According to HSE06, InCdAgSe3 in C222_1 has a calculated least direct gap of 1.07 eV and a calculated band gap with spin-orbit coupling of 0.99 eV.

According to HSE06, HfCeO4 in C2/c has a calculated least direct gap of 3.54 eV.

At the HSE06+D3 level, BiSb3S6 in P2_1/m shows a calculated least direct gap of 1.40 eV, a calculated band gap with spin-orbit coupling of 1.17 eV, a density of 5.43 g/cm³ and an energy above competing phases of 21 meV/atom.

According to HSEsol, ZrGa16La7O36 in P1 has a calculated least direct gap of 1.79 eV, a density of 6.07 g/cm³ and an energy above competing phases of 83 meV/atom.

According to HSE06, Cd2V2O7 in C2/m has a calculated least direct gap of 4.20 eV.

At the HSE06 level, NbAlCa2O6 in P2_1/c shows a calculated least direct gap of 5.20 eV.

At the HSE06 level, Ba2SiSe4 in P2_1/m shows a calculated least direct gap of 3.27 eV and a calculated band gap with spin-orbit coupling of 3.21 eV.

At the HSE06 level, SnMgLa2O6 in P2_1/c shows a calculated least direct gap of 6.07 eV, a calculated band gap with spin-orbit coupling of 5.81 eV, a density of 6.63 g/cm³ and an energy above competing phases of 1 meV/atom.